DFT results

HoRh(110) [Pm-3m] grown on aluminum nitride (11-20) [P63mc], coincidence cell 2
functional: r2SCAN+rVV10
shortest interatomic distance across the interface: 2.25 angstrom
dipole potential step across the interface: 0.134 eV

Mo2Ta2NaC4F in No. 129
functional: r2SCAN
incompressibility: 192 GPa

Pnma Co2Si(100) on R-3m B(01-12)
functional: r2SCAN+rVV10
remark: this method failed a lab check: work of separation
work of separation: 5.36 J/m^2

niobium gallium carbide (0001) [P63/mmc] grown on aluminum nitride (0001)A [P63mc]
functional: r2SCAN+rVV10
shortest interatomic distance across the interface: 2.07 angstrom
dipole potential step across the interface: -0.278 eV

LuB3 in No. 55
functional: r2SCAN
relative mass increase Δm/m0 for the first Mg uptake step: 23.4 %

AlFeNaKO4 in No. 76
functional: r2SCAN+U
formation energy: -2.30 eV atom⁻¹

cesium hydride (110) [Fm-3m] grown on lanthanum aluminate (110) [Pm-3m]
functional: r2SCAN+rVV10
work of separation: 0.966 J/m^2
shortest interatomic distance across the interface: 1.75 angstrom
dipole potential step across the interface: -2.76 eV

rubidium fluoride (100) [Fm-3m] grown on Bi2TeO5(100) [Aem2]
functional: r2SCAN+rVV10
work of separation: 0.438 J/m^2
shortest interatomic distance across the interface: 2.88 angstrom
dipole potential step across the interface: -0.949 eV

In2AsP(110) contacted by potassium
functional: r2SCAN with HSE06 band edges
remark: this method failed a lab check: a barrier's change between two contacts on one III–V crystal; this method failed a lab check: a barrier's change between two nitrides or other such compounds on Si or Ge
Ec − EF at the interface: -0.152 eV
EF − Ev at the interface: 0.903 eV

LaBN2 in R-3c
functional: HSE06
computed band gap Eg: 3.09 eV

V3MgSi2O8 in No. 166
functional: r2SCAN
max. atomic moment: 2.03 Bohr magnetons
spontaneous magnetization: 0.00 T
magnetic energy difference ΔE = E_other − EFM (lowest-energy other order): -383 meV per magnetic atom

titanium(0001) [P63/mmc] on calcium iodide (0001) [P-3m1]
functional: r2SCAN+rVV10 with HSE06 band edges
remark: this method failed a lab check: a barrier's change between two metals on one substrate
Ec − EF at the interface: 0.741 eV
EF − Ev at the interface: 3.54 eV

Pd5Mg2P2 in No. 123, (102) surface plane
functional: PBEsol
surface energy: 1.39 J/m^2

copper(111) [Fm-3m] grown on NdGa2(10-11) [P6/mmm], coincidence cell 2
functional: r2SCAN+rVV10
work of separation: 2.51 J/m^2
shortest interatomic distance across the interface: 2.38 angstrom
contact potential: 1.05 eV

Fm-3m LiF(100) on Cmcm Sr3Sn2O7(100)
functional: r2SCAN+rVV10
work of separation: 0.647 J/m^2
shortest interatomic distance across the interface: 1.88 angstrom
dipole potential step across the interface: 0.306 eV

Fm-3m BaF2(110) on P21/c Ba2TiO4(10-1)
functional: r2SCAN+rVV10
work of separation: 0.878 J/m^2
shortest interatomic distance across the interface: 2.58 angstrom
dipole potential step across the interface: -0.384 eV

junction between Mg0.8125Hg0.1875S and magnesium selenide on Zn0.625Cd0.375Se(110)
functional: HSE06 with spin–orbit coupling
conduction band offset ΔEc (positive if lower in the first layer): 0.756 eV
valence band offset ΔEv (positive if lower in the second layer): -0.181 eV
computed bandgap of the first layer: 2.98 eV
computed bandgap of the second layer: 3.55 eV

boron nitride (0001) [P63/mmc]/iron monosilicide (110) [P213] heterojunction
functional: r2SCAN+rVV10 with HSE06 band edges
valence band offset ΔEv (positive if lower in the substrate): -1.30 eV
conduction band offset ΔEc (positive if lower in the substrate): 2.76 eV

C2/m Ga2O3(100) on F-43m AlAs(110)
functional: r2SCAN+rVV10
work of separation: 0.674 J/m^2
shortest interatomic distance across the interface: 1.85 angstrom
dipole potential step across the interface: -0.571 eV

lithium fluoride (100) [Fm-3m] grown on lanthanum bromide (10-11) [P63/m]
functional: r2SCAN+rVV10
work of separation: 0.184 J/m^2
shortest interatomic distance across the interface: 2.32 angstrom
dipole potential step across the interface: -1.79 eV

P-31m Li2ZrF6(10-10) on P212121 GeF2(011), fit 2
functional: r2SCAN+rVV10
work of separation: 0.360 J/m^2
shortest interatomic distance across the interface: 2.00 angstrom
dipole potential step across the interface: -0.0991 eV

P63mc InN(11-20) on F-43m AlAs(110)
functional: r2SCAN+rVV10 with HSE06 band edges
valence band offset ΔEv (positive if lower in the substrate): -0.902 eV
conduction band offset ΔEc (positive if lower in the substrate): -2.20 eV

P3221 SiO2(01-11) on P212121 ZnO2H2(001)
functional: r2SCAN+rVV10 with HSE06 band edges
valence band offset ΔEv (positive if lower in the substrate): -1.14 eV
conduction band offset ΔEc (positive if lower in the substrate): 1.80 eV

In2PdRu2Hf in No. 123
functional: r2SCAN
shear modulus G: 83 GPa
elastic modulus: 214 GPa